Task: estimate the r2SCAN result for HoSc2Fe9 in R-3m (remark: 4f moments left out).
Answer: largest site-resolved magnetic moment 2.64 Bohr magnetons, saturation magnetization 1.26 T, absolute value of the spin polarization at E_F 41 % and ferromagnetic stabilization energy relative to the lowest competing magnetic order 96 meV per magnetic atom

Task: estimate the r2SCAN result for Rh4Sb3SnSr2 in P-4m2 (remark: the magnetic order is undecided).
Answer: largest site-resolved magnetic moment 0.27 Bohr magnetons, saturation magnetization 0.03 T, absolute value of the spin polarization at E_F 6 % and ferromagnetic stabilization energy relative to the lowest competing magnetic order 1 meV per magnetic atom

Q: What does PBEsol give for HNSc2 in P3m1?
A: The largest site-resolved magnetic moment is 0.11 Bohr magnetons, the saturation magnetization is 0.15 T and the absolute value of the spin polarization at E_F is 3 %.

Q: What does r2SCAN+U give for DyCr(BO3)2 in R-3 (remark: 4f moments left out; the magnetic order is undecided)?
A: The largest site-resolved magnetic moment is 2.48 Bohr magnetons, the saturation magnetization is 0.34 T and the ferromagnetic stabilization energy relative to the lowest competing magnetic order is 0.0 meV per magnetic atom.

Task: estimate the r2SCAN result for Mn5Co in Cmmm.
Answer: largest site-resolved magnetic moment 3.62 Bohr magnetons, saturation magnetization 0.00 T and absolute value of the spin polarization at E_F 0.00 %

Task: estimate the r2SCAN+U result for Ba3BiCr4O32P8 in P1 (remark: the magnetic order is undecided).
Answer: largest site-resolved magnetic moment 2.29 Bohr magnetons, saturation magnetization 0.17 T and ferromagnetic stabilization energy relative to the lowest competing magnetic order 0.0 meV per magnetic atom

Q: What does r2SCAN+U give for FeZr7Mo8O32 in C2?
A: The largest site-resolved magnetic moment is 3.93 Bohr magnetons, the saturation magnetization is 0.23 T and the ferromagnetic stabilization energy relative to the lowest competing magnetic order is -9 meV per magnetic atom.

Task: estimate the r2SCANh result for Sr24NbW7O48 in P-1 (remark: the magnetic order is undecided).
Answer: largest site-resolved magnetic moment 0.25 Bohr magnetons and saturation magnetization 0.01 T

Task: estimate the r2SCAN result for HoIr in Pm-3m (remark: 4f moments left out; the magnetic order is undecided).
Answer: largest site-resolved magnetic moment 0.19 Bohr magnetons, saturation magnetization 0.00 T, absolute value of the spin polarization at E_F 0.00 % and ferromagnetic stabilization energy relative to the lowest competing magnetic order -3 meV per magnetic atom

Task: estimate the r2SCANh result for Bi3LaNi4O12 in P1.
Answer: largest site-resolved magnetic moment 1.65 Bohr magnetons, saturation magnetization 0.00 T and ferromagnetic stabilization energy relative to the lowest competing magnetic order -71 meV per magnetic atom

Task: estimate the r2SCAN result for α-Cu3O8V2.
Answer: largest site-resolved magnetic moment 0.67 Bohr magnetons, saturation magnetization 0.00 T and ferromagnetic stabilization energy relative to the lowest competing magnetic order -11 meV per magnetic atom

Task: estimate the r2SCAN+rVV10 result for F5PdSr in C2/c.
Answer: largest site-resolved magnetic moment 0.44 Bohr magnetons, saturation magnetization 0.00 T and ferromagnetic stabilization energy relative to the lowest competing magnetic order -62 meV per magnetic atom

Task: estimate the r2SCAN result for UIrSn in P-62m (remark: the magnetic order is undecided).
Answer: largest site-resolved magnetic moment 2.26 Bohr magnetons, saturation magnetization 0.00 T, absolute value of the spin polarization at E_F 0.00 % and ferromagnetic stabilization energy relative to the lowest competing magnetic order -3 meV per magnetic atom

Q: What does r2SCAN+rVV10 give for NbSTe in R3m (remark: the magnetic order is undecided)?
A: The largest site-resolved magnetic moment is 0.41 Bohr magnetons, the saturation magnetization is 0.13 T, the absolute value of the spin polarization at E_F is 74 % and the ferromagnetic stabilization energy relative to the lowest competing magnetic order is 0.0 meV per magnetic atom.

Q: What does r2SCAN give for AlO16Sn5Sr4 in Cm (remark: the magnetic order is undecided)?
A: The largest site-resolved magnetic moment is 0.42 Bohr magnetons, the saturation magnetization is 0.03 T and the ferromagnetic stabilization energy relative to the lowest competing magnetic order is 0.0 meV per magnetic atom.

Q: What does r2SCANh give for La7O48Sb8SrTi8 in C2 (remark: the magnetic order is undecided)?
A: The largest site-resolved magnetic moment is 0.16 Bohr magnetons and the saturation magnetization is 0.01 T.